Within r2SCAN on r2SCAN+rVV10 geometries, 2H-MoSe2 (P63/mmc) with Nb on 4.17% of the Mo sites (6.7×10²⁰ cm⁻³) (bulk layered crystal, periodic array of neutral dopants, at the undoped r2SCAN+rVV10 lattice, no spin-orbit coupling) (remark: the same calculation in HSE06 missed its lab check) is found to have a calculated shift in bandgap energy from the undoped to the doped crystal (host-like band edges) of -0.031 eV.
hexagonal ZnO (P63mc) with Sb substituting for 6.25% of the Zn atoms (2.6×10²¹ cm⁻³) (periodic array of neutral dopants, at the undoped r2SCAN lattice, site symmetry 1, no spin-orbit coupling) was studied in r²SCAN (remark: the same calculation in HSE06 missed its lab check; another form is close in energy, and other methods may prefer it), where its calculated shift in bandgap energy from the undoped to the doped crystal (host-like band edges) equals 0.691 eV.
Within TASK on r2SCAN geometries, Tl-substituted InAs (F-43m, In-site dopant fraction 6.25%, dopant concentration 1.1×10²¹ cm⁻³) (periodic impurity array (q = 0), undoped r2SCAN+rVV10 latt. params., w/o SOC) (remark: the same calculation in HSE06 missed its lab check) is found to have a calculated shift in bandgap energy from the undoped to the doped crystal (host-like band edges) of -0.138 eV.
InP (F-43m) with Te on 6.25% of the P sites (1.2×10²¹ cm⁻³) (periodic array of neutral dopants, at the undoped r2SCAN+rVV10 lattice, no spin-orbit coupling) was studied in LAK on r2SCAN geometries (remark: the same calculation in HSE06 missed its lab check), where its calculated shift in bandgap energy from the undoped to the doped crystal (host-like band edges) equals 0.021 eV.
the 3C polytype of SiC (F-43m) with bismuth substituting for 3.12% of the silicon at a dopant density of 1.5×10²¹ cm⁻³ (neutral dopants in a periodic supercell, undoped r2SCAN lattice parameters, without SOC) was studied in HSE06 on r2SCAN geometries (remark: this method missed its lab check), where its calculated shift in bandgap energy from the undoped to the doped crystal (host-like band edges) equals -0.023 eV.
SnO2 (tetragonal, P42/mnm) with 4.17% As occupancy of the Sn site (1.1×10²¹ cm⁻³) (neutral dopants in a periodic supercell, undoped r2SCAN lattice parameters, without SOC) was studied in TASK on r2SCAN geometries (remark: the same calculation in HSE06 missed its lab check), where its calculated shift in bandgap energy from the undoped to the doped crystal (host-like band edges) equals -0.403 eV.
cubic SiC (3C, F-43m) doped with 4.5×10²⁰ cm⁻³ As (0.926% of the C sites) (neutral dopants in a periodic supercell, undoped r2SCAN lattice parameters, without SOC) was studied in LAK on r2SCAN geometries (remark: the same calculation in HSE06 missed its lab check), where its calculated shift in bandgap energy from the undoped to the doped crystal (host-like band edges) equals -0.066 eV.
2H-WSe2 (P63/mmc) with Ta on 4.17% of the W sites (6.7×10²⁰ cm⁻³) (bulk layered crystal, periodic array of neutral dopants, at the undoped r2SCAN+rVV10 lattice, no spin-orbit coupling) was studied in LAK on r2SCAN+rVV10 geometries (remark: the same calculation in HSE06 missed its lab check), where its calculated shift in bandgap energy from the undoped to the doped crystal (host-like band edges) equals -0.041 eV.
Ti-doped InGaZnO4 (R3m, 4% of Ga sites, 4.9×10²⁰ cm⁻³) (non-SOC calculation, crystal with distinct Ga and Zn layers, ordered array of charge-neutral dopants, undoped lattice constants from r2SCAN) was studied in r²SCAN (remark: the same calculation in HSE06 missed its lab check), where its calculated shift in bandgap energy from the undoped to the doped crystal (host-like band edges) equals 0.043 eV.
Within r²SCAN, Ta-doped InGaZnO4 (R3m, 6.25% of Ga sites, 7.7×10²⁰ cm⁻³) (non-SOC calculation, crystal with distinct Ga and Zn layers, ordered array of charge-neutral dopants, undoped lattice constants from r2SCAN) (remark: the same calculation in HSE06 missed its lab check) is found to have a calculated shift in bandgap energy from the undoped to the doped crystal (host-like band edges) of 0.018 eV.
Si-doped SnO2 (P42/mnm, 2.08% of Sn sites substituted, 5.7×10²⁰ cm⁻³) (neutral dopants in a periodic supercell, undoped r2SCAN lattice parameters, without SOC) was studied in TASK on r2SCAN geometries (remark: the same calculation in HSE06 missed its lab check), where its calculated shift in bandgap energy from the undoped to the doped crystal (host-like band edges) equals -0.131 eV.
monoclinic β-Ga2O3 (C2/m) with 8.33% of the Ga atoms replaced by Sn (3.2×10²¹ cm⁻³) (ordered neutral dopants, site CN = 6 (O neighbors), undoped-host lattice (r2SCAN), site sym. m, w/o SOC) was studied in LAK on r2SCAN geometries (remark: the same calculation in HSE06 missed its lab check), where its calculated shift in bandgap energy from the undoped to the doped crystal (host-like band edges) equals -0.126 eV.
Within TASK on r2SCAN geometries, InAs (F-43m) with Sn on 6.25% of the In sites (1.1×10²¹ cm⁻³) (periodic array of neutral dopants, at the undoped r2SCAN+rVV10 lattice, no spin-orbit coupling) (remark: the same calculation in HSE06 missed its lab check) is found to have a calculated shift in bandgap energy from the undoped to the doped crystal (host-like band edges) of -0.135 eV.
Within LAK on r2SCAN geometries, ZnO (P63mc) with Zr on 2.78% of the Zn sites (1.2×10²¹ cm⁻³) (periodic array of neutral dopants, at the undoped r2SCAN lattice, no spin-orbit coupling) (remark: the same calculation in HSE06 missed its lab check) is found to have a calculated shift in bandgap energy from the undoped to the doped crystal (host-like band edges) of -0.022 eV.
Within LAK on r2SCAN geometries, ZnO (P63mc) with Mo on 2.08% of the Zn sites (8.8×10²⁰ cm⁻³) (periodic array of neutral dopants, at the undoped r2SCAN lattice, no spin-orbit coupling) (remark: the same calculation in HSE06 missed its lab check) is found to have a calculated shift in bandgap energy from the undoped to the doped crystal (host-like band edges) of -0.013 eV.
Within r²SCAN, In2O3 (Ia-3) with Sn on 1.56% of the In sites (4.8×10²⁰ cm⁻³) (periodic array of neutral dopants, site beside 6 O, at the undoped r2SCAN lattice, site symmetry -3, no spin-orbit coupling) (remark: the same calculation in HSE06 missed its lab check; another form is close in energy, and other methods may prefer it) is found to have a calculated shift in bandgap energy from the undoped to the doped crystal (host-like band edges) of -0.033 eV.
Within r²SCAN, the 3C polytype of SiC (F-43m) with antimony substituting for 3.12% of the silicon at a dopant density of 1.5×10²¹ cm⁻³ (neutral dopants in a periodic supercell, undoped r2SCAN lattice parameters, without SOC) (remark: the same calculation in HSE06 missed its lab check) is found to have a calculated shift in bandgap energy from the undoped to the doped crystal (host-like band edges) of -0.020 eV.
Sb-substituted Si3Ge (P-4m2, 2.08% of Ge atoms replaced, dopant density 2.5×10²⁰ cm⁻³) (non-SOC calculation, ordered alloy host at its undoped r2SCAN lattice constants, periodic neutral impurity array) was studied in LAK on r2SCAN geometries (remark: the same calculation in HSE06 missed its lab check), where its calculated shift in bandgap energy from the undoped to the doped crystal (host-like band edges) equals -0.038 eV.
InGaZnO4 (R3m) with Mg on 25% of the Zn sites (3.1×10²¹ cm⁻³) (crystal with Ga and Zn in separate layers, periodic array of neutral dopants, at the undoped r2SCAN lattice, no spin-orbit coupling) was studied in LAK on r2SCAN geometries (remark: the same calculation in HSE06 missed its lab check), where its calculated shift in bandgap energy from the undoped to the doped crystal (host-like band edges) equals 0.257 eV.
Within LAK on r2SCAN geometries, Sn-doped SiGe (F-43m, 7.3×10²⁰ cm⁻³, 3.12% of Si sites substituted) (non-SOC calculation, ordered alloy host at its undoped r2SCAN lattice constants, periodic neutral impurity array) (remark: the same calculation in HSE06 missed its lab check) is found to have a calculated shift in bandgap energy from the undoped to the doped crystal (host-like band edges) of -0.042 eV.
Within TASK on r2SCAN geometries, GaAs (F-43m) with Si on 6.25% of the Ga sites (1.4×10²¹ cm⁻³) (periodic array of neutral dopants, at the undoped r2SCAN lattice, no spin-orbit coupling) (remark: the same calculation in HSE06 missed its lab check) is found to have a calculated shift in bandgap energy from the undoped to the doped crystal (host-like band edges) of -0.057 eV.
1.0×10²¹ cm⁻³ B-doped SiC (polytype 4H, P63mc, Si-site dopant fraction 2.08%) (ordered array of neutral impurities on hexagonal (h) sites, 4 nearest-neighbor C, pure host's r2SCAN lattice, local symmetry 3m, spin-orbit coupling neglected) was studied in TASK on r2SCAN geometries (remark: the same calculation in HSE06 missed its lab check; another form is close in energy, and other methods may prefer it), where its calculated shift in bandgap energy from the undoped to the doped crystal (host-like band edges) equals -0.032 eV.
monoclinic β-Ga2O3 (C2/m) with 4.17% of the Ga atoms replaced by Al (1.6×10²¹ cm⁻³) (ordered neutral dopants, site CN = 6 (O neighbors), undoped-host lattice (r2SCAN), site sym. m, w/o SOC) was studied in r²SCAN (remark: the same calculation in HSE06 missed its lab check; another form is close in energy, and other methods may prefer it), where its calculated shift in bandgap energy from the undoped to the doped crystal (host-like band edges) equals 0.026 eV.
Tl-doped SiGe (F-43m, 7.3×10²⁰ cm⁻³, 3.12% of Si sites substituted) (non-SOC calculation, ordered alloy host at its undoped r2SCAN lattice constants, periodic neutral impurity array) was studied in r²SCAN (remark: the same calculation in HSE06 missed its lab check), where its calculated shift in bandgap energy from the undoped to the doped crystal (host-like band edges) equals -0.154 eV.